Within r²SCAN+U+rVV10, MnMgPb2S2Br4 (P21/c) is found to have a density ρ of 5.57 g/cm³.
SnIn2CdAs4 (I-4) was studied in r²SCAN+rVV10, where its density ρ equals 5.63 g/cm³, its E_hull (compound itself excluded from the hull) equals 7 meV per atom and its E_coh equals 3.06 eV/atom.
Mg2PbO4 (Imma) was studied in r2SCAN meta-GGA, where its density ρ equals 6.16 g/cm³, its E_hull (compound itself excluded from the hull) equals 38 meV per atom and its E_coh equals 4.61 eV/atom.
Within r²SCAN+U, MoZnPb2O6 (R3) is found to have a density ρ of 8.52 g/cm³ and an E_hull (compound itself excluded from the hull) of 77 meV per atom.
Zr7B2N6 (P-3m1) was studied in r2SCAN meta-GGA, where its density ρ equals 7.03 g/cm³, its E_hull (compound itself excluded from the hull) equals 25 meV per atom, its E_coh equals 7.15 eV/atom and its D(EF) equals 0.29 per eV per atom.
Within r²SCAN+U, MoO3 (I23) is found to have a density ρ of 4.47 g/cm³ and an E_hull (compound itself excluded from the hull) of -35 meV per atom. In experiments on MoO3 (Pnma), the density is 4.7 g/cm³ (298 K).
Within r²SCAN+rVV10, Ta9As (P4/nmm) is found to have a density ρ of 15.89 g/cm³, an E_hull (compound itself excluded from the hull) of 51 meV per atom, an E_coh of 7.93 eV/atom and a D(EF) of 1.01 per eV per atom.
Within r2SCAN meta-GGA, GaZnGeN3 (P21) is found to have a density ρ of 6.07 g/cm³, an E_hull (compound itself excluded from the hull) of 3 meV per atom and an E_coh of 4.17 eV/atom.
Within r2SCAN meta-GGA, parawollastonite (CaSiO3) (P21/c) is found to have a density ρ of 2.91 g/cm³, an E_hull (compound itself excluded from the hull) of -28 meV per atom and an E_coh of 6.33 eV/atom. As measured, CaSiO3 (P21/c) has a density of 2.916 g/cm³ (α, monoclinic S3_3 type).
Ti20Ge9Sb3 (Pm) was studied in r2SCAN meta-GGA, where its density ρ equals 6.13 g/cm³, its E_hull (compound itself excluded from the hull) equals 31 meV per atom, its E_coh equals 4.94 eV/atom and its D(EF) equals 0.68 per eV per atom.
TaTiCaNaO6 (Pc) was studied in r2SCAN meta-GGA, where its density ρ equals 5.64 g/cm³ and its E_coh equals 6.45 eV/atom.
Within r2SCAN meta-GGA, In9Ag2Eu3 (Immm) is found to have a density ρ of 7.93 g/cm³, an E_hull (compound itself excluded from the hull) of -2 meV per atom, an E_coh of 2.87 eV/atom and a D(EF) of 0.29 per eV per atom.